silicon dioxide in C2, monoclinic, ε_[100] = -1.5%, uniaxial
functional: PBE0
calculated band gap: 8.35 eV
expt.: unstrained SiO2 (quartz, P3121): band gap 9.0 eV (approximate)

Zr3PbO8 in P-43m
functional: r2SCAN meta-GGA
calculated band gap: 2.93 eV

InZnCu in F$\bar{4}$3m, cubic
functional: DFT-LDA
calculated band gap: 0.00 eV

NbMoN in P4/nmm, -1% biaxial strain in the (001) plane
functional: r2SCAN meta-GGA
calculated band gap: 0.00 eV